Calculated properties

Compound & Space group & Case & Functional & Result \\
\hline
Mn$_2$N & Pbcn & NM calculation & GGA-PBEsol & volume 8.8 Å³/atom \\
ZnCdGe$_2$P$_2$As$_2$ & C2 & - & r²SCAN & electron effective mass 0.07 m_e \\